DFT results

At the DFT (LDA) level, a (110)-oriented surface of Zr2TiNi (space group P4mm) (4.4 Å film) shows a DOS near EF (about ±0.2 eV) of 1.335 states/eV per atom. According to r2SCANh, V substituting for Hf in LuScHfO5 (space group Cmc21) (1 in 4) has a calculated max. energy gap near EF of 2.467 eV, a calculated highest occupied to lowest unoccupied eigenvalue gap of 2.467 eV, a net spin magnetisation per cell of 1 μB and a largest single-site spin moment (m_max) of 0.828 μB. At the HSE12s level, the (010) surface of RaAg2SnS4 (space group I222) (10.8 Å film) shows an ionisation energy of 6.21 eV. At the DFT-r2SCAN level, a (001)-oriented surface of Zr2TaGe6 (space group C222) (13.9 Å film) shows an average nearest-neighbor distance of 2.720 Å, a vertical distance between the film's topmost and bottommost nuclei of 11.65 Å and a minimum atomic pair distance r_min of 2.688 Å. According to DFT-r2SCAN, Ga2Al3O8 (space group C2/m) has a heat of formation of -2.66 eV/atom. According to DFT-PBEsol, a (110)-oriented surface of TiRuCoGe (space group F-43m) (6.3 Å film) has a γ_surf of 1.94 J m⁻². According to DFT-HSE06, the (100) surface of Cs2ReFBr5 (space group I4mm) (14.9 Å film) (remark: not the ground state) has a calculated energy gap of 2.62 eV. At the r2SCAN+D3(BJ) level, a (010)-oriented surface of VMo2 (space group Cmcm) (13.0 Å film) shows a calculated energy gap of 0.00 eV. According to DFT-r2SCAN, a neutral Ge vacancy in CaGeN (space group P4/nmm) (24-atom cell) has an average outward displacement of the defect's nearest neighbors of 0.247 Å and a maximum host-atom displacement Δr_max of 0.247 Å. According to GW (G0W0@r2SCAN), a cesium dopant on a rubidium site in Rb2CoS2 (space group Ibam) (1 in 12) (remark: not the ground state) has a calculated max. energy gap near EF of 2.469 eV and a calculated highest occupied to lowest unoccupied eigenvalue gap of 2.469 eV. According to HSEsol, Pd4As (space group P-421c) has a DOS near EF (about ±0.2 eV) of 0.437 states/eV per atom. At the r2SCAN+rVV10 level, a (100)-oriented surface of Ca2SnO4 (space group Pbam) (5.7 Å film) shows a γ_surf of 1.94 J m⁻². According to DFT-HSE06, a (100)-oriented surface of tetragonal SrNbO3 (5.7 Å film) (remark: doubtful: it includes the strain energy of another functional's geometry) has a γ_surf of 1.27 J m⁻². At the DFT-HSE06 level, a bromine dopant on a boron site in WB (space group C2/c) (1 in 14) shows a DOS near EF (about ±0.4 eV) of 0.282 states/eV per atom. At the DFT-r2SCAN level, V5BGe3 (space group P63/mcm) shows a DOS near EF (about ±0.4 eV) of 0.689 states/eV per atom. According to DFT-r2SCAN, the (001) surface of TaPd3 (space group Pmmn) (14.5 Å film) has a γ_surf of 1.83 J m⁻².